DFT results

Crystal, Space group, System, Functional, Result
Fe1 Ir1 Y1, #74, -, r²SCAN, ρ 10.77 g/cm3; energy above the lowest-energy combination of other phases 3 meV/atom; crystal binding energy relative to isolated atoms 5.89 eV/atom; D(EF) 0.56 per eV per atom
Ba1 Nb1 O6 Ta1, #158, -, "PBEsol, Reuss's bound at 300 K", Reuss lower bound on the bulk modulus at T = 300 K from GGA-PBEsol 79.6 GPa
N1 Pb1 Sc3, #221, -, r²SCAN, net spin moment 0.0 Bohr magnetons per atom
thallium hexafluorosilicate (Tl2SiF6), #225, -, r²SCAN, static k value 12
ZnHfF6, R-3, -, DD-r2SCANH with spin-orbit coupling, calculated energy gap 12.3 eV
As1 Bi1 Ge1 O6, #146, -, HSE06, volume 13 Å³ per atom
Bi2 La3 Sb3 Zr1, #193, "wavelength: 633, thickness: 10", r2SCAN+rVV10, "lowest of the three principal plasma energies 1.82 eV; Ep,mid/Ep,max of the three principal plasma energies 0.38; reflectance at 633 nm 50 %; plasmonic quality factor −ε1/ε2 at 633 nm 0.00; lightness in CIE L*a*b* colour space 76; CIE a* 2"
BaCrF8, P-1, -, HSE06, calculated smallest direct gap 1.47 eV